DFT results

regular Si-Si bond site near the interface in model 3 of the SiO₂/Si(001) stack, 1.6 Å into the Si from interface 1, total charge 0, reaction: Si-Si + HCl → Si-Cl + H-Si by HISS (remark: one path at one site in one model; not checked against measurements) → E_IS relative to neutral site + HCl(g) 0.68 eV, E_FS − E(site⁰) − E(HCl, gas) 1.17 eV